Calculated properties

We ran r²SCAN on a (0001)-oriented surface of trigonal AuPd2Sr6 (P-31m) (outermost layer a half layer of Au, subsurface 3 Sr) and found that its surface energy σ is 0.47 J/m2.

We ran r²SCAN on a (100)-oriented surface of monoclinic Pd7Se2 (P2_1/c) (outermost layer Pd, subsurface Pd and Se) and found that its surface energy σ is 1.09 J/m2.

When the (101) surface of C28H28Br2Cd2N4O10 (P-1) (ending in O over H) is calculated with r2SCAN+rVV10, the surface energy σ is 0.16 J/m2.

When the (101) surface of Pr5B2C5 (P4/ncc) (ending in C over 2 Pr) is calculated with r²SCAN, the surface energy σ is 1.23 J/m2.

We ran r²SCAN on a (001)-oriented surface of tetragonal lanthanum carbide (outermost layer C, subsurface La) and found that its surface energy σ is 0.91 J/m2.

When a (110)-oriented surface of orthorhombic Ge3O4 (Pbam) (outermost layer Ge, subsurface O) is calculated with r²SCAN, the surface energy σ is 0.29 J/m2.

When a (100)-oriented surface of orthorhombic sodium fluoborate (outermost layer F, subsurface NaBF2) is calculated with r²SCAN, the surface energy σ is 0.16 J/m2.

We ran r2SCAN+rVV10 on a (101)-oriented surface of tetragonal AgInMg2Te4 (I-42m) (outermost layer a half layer of Ag, subsurface Te) and found that its surface energy σ is 0.50 J/m2.

When the (100) surface of zircon-type ScAsO4 (I41/amd) (ending in O over ScAsO2) is calculated with r²SCAN, the surface energy σ is 0.69 J/m2.

When a (110)-oriented surface of tetragonal tungsten bronze Ba3O15Ta5 (outermost layer a half layer of Ba, subsurface O) is calculated with r²SCAN, the surface energy σ is 1.29 J/m2.

We ran r²SCAN on a (110)-oriented surface of pyrite-type zinc diselenide (Pa-3) (outermost layer Se, subsurface Zn2Se2) and found that its surface energy σ is 0.43 J/m2.

We ran r2SCAN+U on the (100) surface of SrV3O7 (Pnma) (ending in Sr over 2 O, O and 2 V) and found that its surface energy σ is 0.73 J/m2.

When a (31-42)-oriented surface of rhombohedral Cl12NiSc7 (R-3) (outermost layer Sc, subsurface NiSc5Cl12) is calculated with r²SCAN, the surface energy σ is 0.47 J/m2.

When a (0001)-oriented surface of hexagonal Fe3GaGe2 (P6/mmm) (outermost layer a half layer of Ge, subsurface Fe3Ga) is calculated with r²SCAN, the surface energy σ is 1.60 J/m2.

When a (-111)-oriented surface of triclinic Li4O5Te (P-1) (outermost layer Li, subsurface Li and O) is calculated with r²SCAN, the surface energy σ is 0.78 J/m2.

When the (110) surface of ScZr3N (Pm-3m) (ending in half a plane of ScZrN over 2 Zr) is calculated with r²SCAN, the surface energy σ is 1.93 J/m2.